First-principles data

MACE-MPA-0 (machine-learned potential) gives Ta₂MoGe₂Si₄ (C2, monoclinic) a volume per atom of 15 A^3/atom.